Computed values

At the rSCAN level, RuCu2 in P-3m1 shows an energy of formation of 0.20 eV per atom.
According to RPA@r2SCAN, AlVW in P3m1 has an energy of formation of -0.13 eV per atom.
At the LDA level, MoCrSi<sub>3</sub>C<sub>5</sub> in #160 (remark: doubtful: it includes the strain energy of another functional's geometry) shows an energy of formation of 0.21 eV per atom.
According to r2SCAN-L, Pt5Al in P-62m has an energy of formation of -0.36 eV per atom.
At the PET-OMat-S (machine-learned potential) level, Mo<sub>2</sub>WTaAs<sub>4</sub> in #38 shows an energy of formation of -0.20 eV per atom.
According to PET-OMat-S+D3(BJ) (machine-learned potential), La2H2ClI3 in P3m1 has an energy of formation of -1.71 eV per atom.
According to SCAN+rVV10, SnZnCa in #129 has an energy of formation of -0.56 eV per atom.
According to r2SCAN+D3(BJ), Cu1 Mg1 O2 in P4/mmm, #123 has an energy of formation of -1.57 eV per atom.
According to HSE06, Li2Pb2Se3 in C2/m has an energy of formation of -0.90 eV per atom.
At the r²SCAN level, TiHf<sub>3</sub>Zr<sub>2</sub>O<sub>2</sub> in #44 shows an energy of formation of -1.49 eV per atom.
At the MACE-MPA-0 (machine-learned potential) level, SnGe<sub>3</sub>STe<sub>3</sub> in #6 shows an energy of formation of -0.17 eV per atom.
According to r2SCAN+rVV10, NbBiPb<sub>2</sub>O<sub>6</sub> in #123 has an energy of formation of -1.63 eV per atom.